Simulation summary

[DFT-r2SCAN] Pd5AgAs [P4/mmm]: interband contribution to ε2 at 3 eV = 12, interband contribution to ε2 at 5 eV = 4.6
[DFT-r2SCAN] LaCu9Zn2 [I41/amd]: interband contribution to ε2 at 3 eV = 11, interband contribution to ε2 at 5 eV = 5.1
[DFT-r2SCAN] FeRh5Al4 [P4/mmm]: interband contribution to ε2 at 0.5 eV = 27, interband contribution to ε2 at 0.75 eV = 25, interband contribution to ε2 at 1 eV = 27, interband contribution to ε2 at 1.25 eV = 22, interband contribution to ε2 at 1.5 eV = 20, interband contribution to ε2 at 2 eV = 18
[DFT-r2SCAN] YHfPt4Ga2 [P-6m2]: interband contribution to ε2 at 0.5 eV = 81, interband contribution to ε2 at 0.75 eV = 39, interband contribution to ε2 at 1 eV = 20, interband contribution to ε2 at 1.25 eV = 18, interband contribution to ε2 at 1.5 eV = 16, interband contribution to ε2 at 2 eV = 14